crystal & space group & system & functional & result \\
\hline
LiW15 & R-3m & dopants far apart & r²SCAN+SOC & density of electronic states g(E) within roughly 0.4 eV on either side of the Fermi level 0.411 states/eV per atom \\
ordered ReO3-type FeZrF6 & - & neutral iron vacancy defect, supercell of 32 atoms & r²SCAN+rVV10 & total spin moment ms of the cell 14 Bohr magnetons; maximum local spin moment 4.032 Bohr magnetons \\
HfNbWC3 & P3m1 & substitutional titanium on the hafnium site, site fraction 1/4 & LDA & density of electronic states g(E) within roughly 0.4 eV on either side of the Fermi level 0.291 states/eV per atom \\
ordered Cd0.4Zn0.6Se & R3m & (11-20) surface plane, film 6.1 angstroms in thickness & r²SCAN+D3(BJ)-ATM & specific surface energy 0.49 J/m^2 \\